Computed values

r2SCAN+D3(BJ) gives orthorhombic SnO (Pmn2_1, no. 31) (+1.8% shear strain between [001] and [010]) (remark: doubtful: the differences between the cells may be largely numerical noise or rounding) a m_e* of 0.35 m0. DFT-HSE06 gives trigonal In3AlGa2P3Sb3 (P31m, no. 157) (on the lattice of In3AlGa2As3Sb3) a calculated bandgap energy of 0.40 eV.